Computed values

Formula  Space group  Theory  Formation energy [eV/atom]
ordered Cd₀.₅Zn₀.₅  P6̄m2, hexagonal  PET-OMat-S (machine-learned potential)  0.09